{"compound": "β-Si3N4(10-10) terminated with 4.5 NH2 and 4.5 NH groups per nm²", "system": "reaction NH2* + H2S → SH* + NH3 (surface group's replacement), 1.32 nm² cell", "method": "transition-state theory on ωB97M-V//r2SCAN+rVV10", "remark": "not checked against measurements", "log10 of the rate in s⁻¹ per unoccupied site for gas-phase reactant at 1 Torr crossing the barrier at 100 °C": -7.8, "log10 of the rate in s⁻¹ per unoccupied site for gas-phase reactant at 1 Torr crossing the barrier at 200 °C": -5.9, "log10 of the rate in s⁻¹ per unoccupied site for gas-phase reactant at 1 Torr crossing the barrier at 300 °C": -4.6, "log10 of the rate in s⁻¹ per unoccupied site for gas-phase reactant at 1 Torr crossing the barrier at 400 °C": -3.6, "lg(k/s⁻¹), intermediate → TS, at 100 °C": -0.9, "lg(k/s⁻¹), intermediate → TS, at 200 °C": 1.8}
{"compound": "α-cristobalite SiO2(101) with 4.9 single silanols per nm²", "system": "reaction O-H* + SiH2I2 → O-SiHI2* + H2 (first ligand exchange), 1.63 nm² cell", "method": "transition-state theory on HSE06-D3(BJ)//r2SCAN+rVV10 with a ωB97M-V cluster correction", "remark": "r2SCAN+rVV10 missed its lab check on barriers", "log10 of the gas-surface reaction rate per available site (s⁻¹) at a reactant partial pressure of 1 Torr and 100 °C": -12.3, "log10 of the gas-surface reaction rate per available site (s⁻¹) at a reactant partial pressure of 1 Torr and 200 °C": -9.7, "log10 of the gas-surface reaction rate per available site (s⁻¹) at a reactant partial pressure of 1 Torr and 300 °C": -8.0, "log10 of the gas-surface reaction rate per available site (s⁻¹) at a reactant partial pressure of 1 Torr and 400 °C": -6.8, "log10 of the rate constant (s⁻¹) for reaction from the adsorbed state at 100 °C": -9.1, "log10 of the rate constant (s⁻¹) for reaction from the adsorbed state at 200 °C": -4.7}
{"compound": "clean Si(001)-2×1 with rebonded SB steps", "system": "reaction Si2H6(g) → Si2H5* + H* (dissociative adsorption) at two neighbouring rebonded atoms at a step's foot (bare Si and bare Si), 4.73 nm² cell", "method": "transition-state theory on RPBE//r2SCAN+rVV10", "remark": "r2SCAN+rVV10 missed its lab check on barriers; the steps were kept buckled, though a level form with spins is lower in some methods", "log10 of the rate in s⁻¹ per unoccupied site for gas-phase reactant at 1 Torr crossing the barrier at 400 °C": -0.6, "log10 of the rate in s⁻¹ per unoccupied site for gas-phase reactant at 1 Torr crossing the barrier at 600 °C": 0.0, "log10 of the rate in s⁻¹ per unoccupied site for gas-phase reactant at 1 Torr crossing the barrier at 800 °C": 0.3, "log10 of the rate in s⁻¹ per unoccupied site for gas-phase reactant at 1 Torr crossing the barrier at 1000 °C": 0.6}
{"compound": "clean GaAs(110) surface", "system": "reaction PH3(g) → PH2* + H* (dissociative adsorption; PH2 goes to the Ga atom and H to the As atom) at two top atoms that surface each other across a trough (bare Ga and bare As), 1.35 nm² cell", "method": "transition-state theory on HSE06-D3(BJ)//r2SCAN+rVV10", "remark": "r2SCAN+rVV10 missed its lab check on barriers", "log10 of the rate in s⁻¹ per unoccupied site for gas-phase reactant at 1 Torr crossing the barrier at 400 °C": 4.2, "log10 of the rate in s⁻¹ per unoccupied site for gas-phase reactant at 1 Torr crossing the barrier at 550 °C": 3.9, "log10 of the rate in s⁻¹ per unoccupied site for gas-phase reactant at 1 Torr crossing the barrier at 700 °C": 3.7, "log10 of the rate constant in s⁻¹ from the adsorbed state at 400 °C": 7.8, "log10 of the rate constant in s⁻¹ from the adsorbed state at 550 °C": 8.6, "log10 of the rate constant in s⁻¹ from the adsorbed state at 700 °C": 9.2}